| Compound | Space group | Case | Theory | Result | experimental value |
|---|---|---|---|---|---|
| MgAl2S4 | Fd-3m | - | r2SCAN meta-GGA | ρ 2.60 g/cm³; energy above the convex hull of competing phases 19 meV per atom; cohesive energy (E_coh) 4.34 eV atom⁻¹ | - |
| CdMgSe₂ | I4̄2d | temperature: 300, mass of: Mg, mass: 112.4 | Boltzmann equation in r²SCAN+rVV10, with Mg's mass set to 112.4 | share of κ_lat due to interband phonon tunnelling at room temperature (r2SCAN, Boltzmann equation, mass substitution on one element) 2.10 %; 4-phonon to total scattering rate ratio τ_4ph⁻¹/τ_tot⁻¹ for heat-carrying modes with one element's mass rescaled (phonon BTE, r2SCAN, 300 K) 26.8 %; mean free path above which phonons carry half of the heat at room temperature (Boltzmann transport equation, r²SCAN, altered mass for one element) 161.0 nm; κ_ph,a (300 K, r2SCAN BTE, modified mass for one atomic species) 7.54 W/m-K; phonon thermal conductivity along the b axis at room temperature from r²SCAN Boltzmann transport calculations with the mass of one atomic species modified 7.54 W/m-K; r²SCAN Boltzmann transport lattice thermal conductivity κ_lat along c at room temperature with an artificial mass for one element 7.87 W/m-K | - |
| quartz-type aluminum arsenate | - | (011̄2) surface plane | r2SCAN meta-GGA | γ_surf 0.86 J m-2 | - |
| AlSb | P63/mmc | - | r²SCAN+rVV10 | E_f 0.01 eV atom⁻¹ | AlSb (zincblende, F-43m): formation enthalpy = -0.261 eV/atom (298.15 K) |
| VSCl | C2/m | - | r2SCAN meta-GGA | modulus of rigidity (G) 15 GPa; modulus of elasticity 38 GPa | - |
| Cu₂Se₃ | Pmma | (011) surface plane | r2SCAN meta-GGA | electron work function 5.29 eV | - |
| GaGeO₃ | P3̄1m | - | r2SCAN meta-GGA | E_f -1.80 eV atom⁻¹ | - |
| ZnY₃N | Pm3̄m | (110) surface plane | r2SCAN meta-GGA | electron work function 2.54 eV | - |
| La₅Sb₄S | I4/m | (001) surface plane | r²SCAN+rVV10 | γ_surf 0.67 J m-2 | - |
| Ca3Al2O6 | R-3 | - | r2SCAN meta-GGA | ρ 2.99 g/cm³; energy above the convex hull of competing phases 48 meV per atom; cohesive energy (E_coh) 6.01 eV atom⁻¹ | Ca3Al2O6 (Pa-3): density = 3.03 g/cm³ |
| Nb₂Ba₄O₉ | P6̄2m | - | HSE06 hybrid DFT | calculated lowest direct bandgap 4.92 eV; calculated band gap with SOC 4.91 eV | - |
| Ti₄CrN₅ | I4/mmm | - | r2SCAN meta-GGA | average volume per atom 9.4 Å³/atom | - |